Calculated properties

r²SCAN+rVV10 run on GaCd₂LiS₄ (I4̄2m), (110) surface finished: γ_surf = 0.6 J/m²
DFT-r2SCAN run on η-Co₂Mo₄C finished: K_0 = 285 GPa
r²SCAN+rVV10 run on NiB₄ (R3̄m) finished: average volume per atom = 7 Å³ per atom
r²SCAN+rVV10 run on CrAg₈Sb₇S₈ (P1) finished: theoretical density = 5.80 g cm⁻³, decomposition energy (negative if stable) = 171 meV per atom, crystal binding energy relative to isolated atoms = 3.14 eV atom⁻¹
DFT-HSE06 run on Zn₂La₂O₅ (Pnma) finished: ΔE_f = -2.6 eV atom⁻¹
DFT-r2SCAN run on orthorhombic Sr₂Ge (Pnma), (100) surface finished: γ_surf = 0.6 J/m²
RPA, on RPBE's structures run on LiPd3Si2 (Imm2), (011) surface finished: E_ads^RPA(OH) = -1.35 eV, oxygen adsorption energy in the random phase approximation = -0.41 eV, RPA relative adsorption energy E_ad(O) − E_ad(OH) = 0.94 eV
the study of adsorption in HSE06+D4 (starting from r²SCAN+rVV10's structures) run on zinc-blende GaSb (F-43m), (110) surface finished: adsorption energy ΔE_O calculated with HSE06+D4 = 1.03 eV, adsorption energy ΔE_S calculated with HSE06+D4 = -0.32 eV, HSE06-D4 adsorption energy of O relative to that of S = 1.356 eV
DFT-HSE06 run on Pr2GeP (Cmcm) finished: average volume per atom = 26 Å³ per atom
r²SCAN+rVV10 run on α-AlLiO₂ (R3̄m), (101̄4) surface finished: EA (semi-local DFT) = -1.17 eV, semi-local DFT ionization potential (IP) = 6.33 eV
DFT-r2SCAN run on Gd2MnAl4Si2 (I4/mmm) finished: theoretical density = 5.25 g cm⁻³, decomposition energy (negative if stable) = 53 meV per atom, crystal binding energy relative to isolated atoms = 4.36 eV atom⁻¹, Fermi-level density of states = 0.40 per eV per atom
DFT-r2SCAN run on Sn₃Cu₈AsS₁₂ (P1), (001) surface finished: γ_surf = 0.2 J/m²
DFT-r2SCAN run on Ga₂Rh₅Y₃ (P4/mbm) finished: average volume per atom = 18 Å³ per atom
r²SCAN+U+rVV10 run on tellurantimony (Sb₂Te₃) finished: ΔE_f = -0.1 eV atom⁻¹; vs lab value: formation enthalpy -56.5 kJ/mol (rhombohedral, 298 K)
DFT-r2SCAN run on AlZn₃Ba₄ (Pmm2), (001) surface finished: γ_surf = 0.4 J/m²
HSE06 with spin-orbit coupling run on HfSr₂S₄ (Pbam) finished: computed bandgap energy = 2.4 eV